Calculated properties

3C-SiC [F-43m], B on Si's site next to B on Si's site, 3C polytype, charge -1, spin 1/2, about Cs symmetry, nucleus: Si with 4 C at 1.88 to 1.90 Å, 4.92 Å from the atom with the most spin, mean of 2 alike
functional: HSE06
remark: the isotropic part lacks core polarization
smallest-magnitude principal value of the ²⁹Si hyperfine tensor: -7.64 MHz
intermediate-magnitude principal value of the ²⁹Si hyperfine tensor: -7.80 MHz
largest-magnitude principal value of the ²⁹Si hyperfine tensor: -14.2 MHz

Si, In–Cr defect pair (In$_{\mathrm{Si}}$–Cr$_{\mathrm{i}}$), charge +1, spin 2, about Cs symmetry, nucleus: Si with 3 Si at 2.34 to 2.36 Å, 1 In at 2.67 Å and 1 Cr at 2.71 Å, 2.71 Å from the atom with the most spin, mean of 2 alike
functional: HSE06
remark: the isotropic part lacks core polarization
smallest-magnitude principal value of the ²⁹Si hyperfine tensor: 5.28 MHz
intermediate-magnitude principal value of the ²⁹Si hyperfine tensor: 8.58 MHz
largest-magnitude principal value of the ²⁹Si hyperfine tensor: 15.8 MHz

β-Si$_{3}$N$_{4}$ [#176], Al–B defect pair (AlSi–BSi), charge -1, spin 1/2, about Cs symmetry, nucleus: Si with 4 N at 1.71 to 1.78 Å, 1.78 Å from the atom with the most spin
functional: HSE06
remark: the isotropic part lacks core polarization
smallest-magnitude principal value of the ²⁹Si hyperfine tensor: 28.9 MHz
intermediate-magnitude principal value of the ²⁹Si hyperfine tensor: 30.1 MHz
largest-magnitude principal value of the ²⁹Si hyperfine tensor: 30.7 MHz

quartz (SiO$_{2}$) [#154], Ga–Li defect pair (Ga$_{\mathrm{Si}}$–Li$_{\mathrm{i}}$), charge -1, spin 1/2, about C1 symmetry, nucleus: Si with 4 O at 1.58 to 1.64 Å, 3.39 Å from the atom with the most spin
functional: HSE06
remark: this charge is never the stable one; the isotropic part lacks core polarization
smallest-magnitude principal value of the ²⁹Si hyperfine tensor: -14.1 MHz
intermediate-magnitude principal value of the ²⁹Si hyperfine tensor: -14.2 MHz
largest-magnitude principal value of the ²⁹Si hyperfine tensor: -15.8 MHz